Computed values

Compound & Space group & Case & Theory & Remark & Ideal work of separation to form two relaxed surfaces [J/m^2] \\
\hline
Cu & Fm-3m & cleavage through a sheet of S on Cu sites in the (111) plane, 9.04 S per nm² or 1 per 2 primitive cells of the plane, neutral cell, cut between atomic planes 2.06 Å apart & r2SCAN meta-GGA & not checked against measurements & 1.22 \\